Compound & System & Theory & Remark & Conduction-band offset from the electrode Fermi level (P away from the interface) [eV] & Conduction-band offset from the electrode Fermi level (P toward the interface) [eV] & Schottky barrier for holes Φ$_{Bp}$ (P away from the contact) [eV] & Hole SBH at the interface on the head side of the polarization vector [eV] \\
\hline
short-circuited Mo(001)/Hf$_{0.5}$Zr$_{0.5}$O$_2$(001)/Mo(001) capacitor with the film in the ferroelectric Pca2_1 phase & t$_{FE}$ = 8 cation layers, cation-ordered, Mo (bcc) strained to the FE, abrupt interfaces, single domain, P referenced to Fm-3m fluorite & HSE06 band edges on the r²SCAN+rVV10 line-up & this method missed its lab check; the electrode is strained by up to 5.6% & 1.91 & 2.18 & 3.85 & 3.58 \\
Ru/o-Hf$_{0.5}$Zr$_{0.5}$O$_2$/Ru stack in short circuit ((111)-oriented Pca2_1 film, (0001)-oriented metal) & 6 cation planes thick, ordered alloy, hcp Ru strained to fit the film, abrupt single-domain model, polarization counted from cubic fluorite, with W in place of all the outermost cations and 1 O added for each outermost cation at its top interface, polarized away from the top interface & LDA on r²SCAN+rVV10 geometries & the same calculation in HSE06 missed its lab check; the film became distorted at an interface & 1.47 & 1.66 & 2.44 & 2.25 \\
ferroelectric Pca2_1 Hf$_{0.5}$Zr$_{0.5}$O$_2$(001) film sandwiched between Ti-terminated TiN(111) electrodes under short-circuit conditions & 8 cation planes thick, ordered alloy, at -1% biaxial strain, rock-salt TiN strained to fit the film, abrupt single-domain model, polarization counted from cubic fluorite & PBEsol on r²SCAN+rVV10 geometries & the same calculation in HSE06 missed its lab check & 0.86 & 0.78 & 3.21 & 3.29 \\
a shorted capacitor of polar (Pca21) Hf0.5Zr0.5O2 (001) between W(110) electrodes & 8 cation planes thick, ordered alloy, bcc W strained to fit the film, abrupt single-domain model, polarization counted from cubic fluorite, with 1/6 O added for each outermost cation at its top interface, polarized away from the top interface & LDA on r²SCAN+rVV10 geometries & the same calculation in HSE06 missed its lab check & 1.31 & 1.55 & 2.69 & 2.44 \\